DFT results

| Crystal | Space group | System | Method | Remark | Result |
|---|---|---|---|---|---|
| Hf₃ZrBi₂P₂(112̄0) surface | P3m1 | 3.8 Å thin film | DFT (PBEsol) | doubtful | DOS within ~0.2 eV of E_F 0.589 states/eV per atom |
| TaNb3Ru4 | P4/mmm | (110) surface, 6.4 Å film | r2SCAN meta-GGA | - | DOS within ~0.2 eV of E_F 0.771 states/eV per atom |
| V2WRh | P4/mmm | (110) surface, 4.3 Å film | vdW-DF2 | - | DOS within ~0.2 eV of E_F 1.106 states/eV per atom |
| Ni6SiS2 | I4mm | - | HSE06 hybrid DFT | - | DOS within ~0.2 eV of E_F 0.406 states/eV per atom |
| La₂RhSn₄(110) surface | Amm2 | 8.1 Å thin film | r²SCAN+rVV10 | - | DOS within ~0.2 eV of E_F 0.641 states/eV per atom |
| TiNb3CN3 | R3m | - | DFT (PBEsol) | - | DOS within ~0.2 eV of E_F 0.391 states/eV per atom; G_Hill 173.2 GPa; polycrystalline Young's modulus (Hill) 437.6 GPa; elastic stiffness coefficient c11 524.9 GPa; elastic stiffness coefficient c12 171.4 GPa; elastic stiffness coefficient c13 221.1 GPa |
| BaPtNiAl₅(100) surface | Imm2 | 6.2 Å thin film | mBEEF | - | DOS within ~0.2 eV of E_F 0.579 states/eV per atom |
| TiSe | P6̄m2 | - | r²SCAN+SOC | - | DOS within ~0.2 eV of E_F 0.194 states/eV per atom; average electron speed at the Fermi level 2.316 10⁵ m/s |
| Cu4Zn3Al2 | P-3m1 | (10-10) surface, 3.6 Å film | r2SCAN meta-GGA | - | DOS within ~0.2 eV of E_F 0.423 states/eV per atom |
| Ti2AlO5 | Cmcm | (001) surface, 4.8 Å film | optPBE-vdW | - | DOS within ~0.2 eV of E_F 0.561 states/eV per atom |
| SrMg₂PtSi(100) surface | I4mm | 4.4 Å thin film | SCAN+rVV10 | doubtful | DOS within ~0.2 eV of E_F 0.404 states/eV per atom |
| AgSb₂Te₄ | R3̄m | - | LDA (VWN) | - | DOS within ~0.2 eV of E_F 0.480 states/eV per atom |
| AuAgSb(110) surface | F4̄3m | 13.6 Å thin film | DFT (PBEsol) | - | DOS within ~0.2 eV of E_F 0.379 states/eV per atom |
| Mn₂AlSi | - | thin (100)-oriented layer, ≈8-Å-thick layer with the outermost Al substituted by In, indices in the ordered crystal's lattice basis | HSE06 hybrid DFT | - | DOS within ~0.2 eV of E_F 0.298 states/eV per atom; spin polarization ratio near the Fermi energy -13.12 %; maximum spin magnetic moment on a single atom 3.623 μB |
| La₄InTe₃ | I4/mmm | - | rMS-RPBEl | - | DOS within ~0.2 eV of E_F 0.412 states/eV per atom |
| MoRh₄Pt₄(100) surface | I4/mmm | 4.1 Å thin film | HSE06 hybrid DFT | - | DOS within ~0.2 eV of E_F 1.057 states/eV per atom |